DFT-PBEsol predicts that alpha-LiH<sub>2</sub>N in I-4, #82 (under 6 GPa) has a hole mass (harmonic mean over directions) of 3.296 m_e.
MACE-MPA-0+D3(BJ) (machine-learned potential) gives InTe in P-6m2, #187 an energy relative to the C2/m structure of -13.14 meV/atom.
DFT-PBE gives L21 CrFe<sub>2</sub>Al a density of states within about 0.2 eV of the Fermi level of 0.938 states/eV per atom, a mean Fermi velocity of 1.270 10⁵ m/s, a spin polarisation near the Fermi level of 88.00 % and a largest spin moment on one atom of 0.975 μB.
PBE+D3(BJ) gives WReS<sub>2</sub>Se<sub>2</sub> in P3m1, #156 a density of states within about 0.4 eV of the Fermi level of 0.443 states/eV per atom, a spin polarisation near the Fermi level of 8.24 % and a largest spin moment on one atom of 0.362 μB.
WC gives BaTaO<sub>3</sub> in Pm-3m, #221 a volume of 13.5 Å³ per atom.
PBE0 predicts that Ti<sub>2</sub>N<sub>2</sub>O in Cmc2<sub>1</sub>, #36 ((100) plane strained biaxially by -1%) has a theoretical band gap of 4.04 eV.
PET-MAD-S 1.6 (machine-learned potential) predicts that ZrMoCSi in R3m, #160 has a bulk modulus of 188 GPa.
DFT-PBEsol gives Ba<sub>2</sub>BiPbO<sub>6</sub> in C2/m, #12 a theoretical band gap of 0.00 eV.